When TlAuVCl6 in P1 is calculated with r²SCAN+U+rVV10, the m_e* at 6° from a is 4.5 m₀ and the effective mass of electrons at an angle of 12° to [011] is 6.6 m₀.
When YMg2Al5 in No. 139 is calculated with r2SCAN, the electric field gradient V_zz at Y is 1.11 ×10²¹ V/m², the asymmetry parameter of the electric field gradient at Y is 0.00 and the electric field gradient V_zz at Mg is -0.02 ×10²¹ V/m².
When NaCaY(SO4)3 in No. 161 is calculated with r2SCAN, the size of the S NMR quadrupolar coupling C_Q is 2.75 MHz and the position of the highest-frequency peak in the sulfur NQR spectrum is 1.49 MHz.
When Ba4CaB3N6 in No. 229 is calculated with r2SCAN, the reflectance dip wavelength is 590 nm and the reflectivity at the dip is 8 %.